## anatase HfO2
HSE06+BSE results
Eb (lowest direct exciton): 0.571 eV

## AlB2N3 [I-4m2], -0.5% biaxial strain in the (001) plane
HSE06+BSE results
Eb (lowest direct exciton): 0.336 eV
refractive index at λ = 589 nm from the Bethe–Salpeter equation: 2.183

## BaO2 [Cmcm]
HSE06+BSE results
Eb (lowest direct exciton): 1.810 eV

## Cs2PbZnF6 [Fm-3m], on the lattice of Rb2PbZnF6
HSE06+BSE results
Eb (lowest direct exciton): 1.056 eV
excitation energy of the lowest-lying bright excitonic state: 5.562 eV
refractive index at λ = 589 nm from the Bethe–Salpeter equation: 1.778

## GeSiO4 [I-4], on the lattice of SnSiO4
HSE06+BSE results
Eb (lowest direct exciton): 1.660 eV
excitation energy of the lowest-lying bright excitonic state: 5.358 eV
refractive index at λ = 589 nm from the Bethe–Salpeter equation: 1.533

## RbLi2BN2 [I4/mmm]
HSE06+BSE results
Eb (lowest direct exciton): 0.666 eV
refractive index at λ = 589 nm from the Bethe–Salpeter equation: 2.009

## wolframite-type ScTaO4, +1.5% biaxial strain in the (010) plane, other dimensions held
HSE06+BSE results
Eb (lowest direct exciton): 0.613 eV
excitation energy of the lowest-lying bright excitonic state: 5.190 eV
refractive index at λ = 589 nm from the Bethe–Salpeter equation: 2.262

## Ba2MgS2Br2 [I4/mmm], -2% biaxial strain in the (100) plane
HSE06+BSE results
Eb (lowest direct exciton): 0.476 eV
refractive index at λ = 589 nm from the Bethe–Salpeter equation: 2.189

## anatase-type ZrO2
HSE06+BSE results
Eb (lowest direct exciton): 0.514 eV
excitation energy of the lowest-lying bright excitonic state: 5.268 eV
refractive index at λ = 589 nm from the Bethe–Salpeter equation: 2.151
observed: ZrO2 (phase not stated): refractive index 2.13

## HfSiO4 [F-43m]
HSE06+BSE results
Eb (lowest direct exciton): 1.201 eV
refractive index at λ = 589 nm from the Bethe–Salpeter equation: 1.589

## orthorhombic LaYO3 [Pnma], +2.4% biaxial strain in the (001) plane, other dimensions held
G0W0+BSE results
remark: doubtful
Eb (lowest direct exciton): 0.753 eV
excitation energy of the lowest-lying bright excitonic state: 6.309 eV
refractive index at λ = 589 nm from the Bethe–Salpeter equation: 2.028

## Mg5ZnO6 [P-6m2], at 4 GPa
HSE06+BSE results
Eb (lowest direct exciton): 0.623 eV
excitation energy of the lowest-lying bright excitonic state: 4.114 eV
refractive index at λ = 589 nm from the Bethe–Salpeter equation: 1.808

## MgCN2 [R-3m]
HSE06+BSE results
Eb (lowest direct exciton): 1.532 eV
refractive index at λ = 589 nm from the Bethe–Salpeter equation: 1.927

## GeH3Cl [Cmc2_1], at 4 GPa
HSE06+BSE results
Eb (lowest direct exciton): 0.645 eV
excitation energy of the lowest-lying bright excitonic state: 5.401 eV
refractive index at λ = 589 nm from the Bethe–Salpeter equation: 2.005

## BaMgF4 [Cmc2_1]
HSE06+BSE results
Eb (lowest direct exciton): 1.336 eV
excitation energy of the lowest-lying bright excitonic state: 8.034 eV
refractive index at λ = 589 nm from the Bethe–Salpeter equation: 1.539
observed: refractive index 1.4604 (at 1064 nm, along c)

## KBa2SbO5 [Immm], on the lattice of KBa2BiO5
G0W0+BSE results
Eb (lowest direct exciton): 0.736 eV
refractive index at λ = 589 nm from the Bethe–Salpeter equation: 1.904

## GaAlB2N4 [R3m], +1% biaxial strain in the (0001) plane
HSE06+BSE results
Eb (lowest direct exciton): 0.421 eV
excitation energy of the lowest-lying bright excitonic state: 4.431 eV
refractive index at λ = 589 nm from the Bethe–Salpeter equation: 2.237

## Ca2Ta2O7 [C2/m]
G0W0+BSE results
Eb (lowest direct exciton): 1.648 eV
excitation energy of the lowest-lying bright excitonic state: 5.614 eV
refractive index at λ = 589 nm from the Bethe–Salpeter equation: 1.856

## ScAlO3 [Pmc2_1], on the lattice of YAlO3
G0W0+BSE results
Eb (lowest direct exciton): 0.762 eV
refractive index at λ = 589 nm from the Bethe–Salpeter equation: 2.029

## Ca4N2ClI [P-6m2], -1% uniaxial strain along [11-20]
G0W0+BSE results
Eb (lowest direct exciton): 0.656 eV
excitation energy of the lowest-lying bright excitonic state: 3.324 eV
refractive index at λ = 589 nm from the Bethe–Salpeter equation: 2.313

## Rb2NaInF6 [I4/m]
HSE06+BSE results
Eb (lowest direct exciton): 2.135 eV
excitation energy of the lowest-lying bright excitonic state: 6.055 eV
refractive index at λ = 589 nm from the Bethe–Salpeter equation: 1.522

## α-CaF2, +1% uniaxial strain along [110]
HSE06+BSE results
Eb (lowest direct exciton): 1.317 eV
excitation energy of the lowest-lying bright excitonic state: 8.338 eV
refractive index at λ = 589 nm from the Bethe–Salpeter equation: 1.573
observed: unstrained CaF2 (Fm-3m): exciton binding energy 1 eV (single crystal, from exciton peak to conduction band bottom, spectra accuracy about 0.6 eV, X-ray emission/quantum yield spectra); unstrained CaF2 (fluorite, Fm-3m): refractive index 1.434 (visible light)

## MgSiF6 [Fm-3m]
HSE06+BSE results
Eb (lowest direct exciton): 2.144 eV
refractive index at λ = 589 nm from the Bethe–Salpeter equation: 1.390

## Cs2TaSBr5 [I4mm]
HSE06+BSE results
Eb (lowest direct exciton): 1.498 eV

## thortveitite-type Sc2Ge2O7 [C2/m], +3% biaxial strain in the (100) plane, other dimensions held
HSE06+BSE results
Eb (lowest direct exciton): 0.860 eV
excitation energy of the lowest-lying bright excitonic state: 5.080 eV
refractive index at λ = 589 nm from the Bethe–Salpeter equation: 1.968
observed: unstrained Sc2Ge2O7 (C2/m): refractive index 1.847

## SrMg2P2O8 [R-3]
HSE06+BSE results
Eb (lowest direct exciton): 0.800 eV
refractive index at λ = 589 nm from the Bethe–Salpeter equation: 1.724

## Rb4HCl2Br [P2/m]
HSE06+BSE results
Eb (lowest direct exciton): 1.417 eV
excitation energy of the lowest-lying bright excitonic state: 3.315 eV
refractive index at λ = 589 nm from the Bethe–Salpeter equation: 1.824

## TlPF6 [R-3m]
G0W0+BSE results
Eb (lowest direct exciton): 1.733 eV
excitation energy of the lowest-lying bright excitonic state: 8.453 eV
refractive index at λ = 589 nm from the Bethe–Salpeter equation: 1.467

## LaCoH6 [R-3m]
HSE06+BSE results
remark: doubtful
Eb (lowest direct exciton): 0.643 eV
refractive index at λ = 589 nm from the Bethe–Salpeter equation: 2.719

## Y2CN2O2 [P6_3/mmc]
HSE06+BSE results
Eb (lowest direct exciton): 0.850 eV
refractive index at λ = 589 nm from the Bethe–Salpeter equation: 1.986

## RbYS2 [P63/mmc], +1.5% biaxial strain in the (10-10) plane
HSE06+BSE results
Eb (lowest direct exciton): 0.574 eV
excitation energy of the lowest-lying bright excitonic state: 3.414 eV
refractive index at λ = 589 nm from the Bethe–Salpeter equation: 2.376

## RaSrPd2O6 [P3m1]
HSE06+BSE results
Eb (lowest direct exciton): 1.480 eV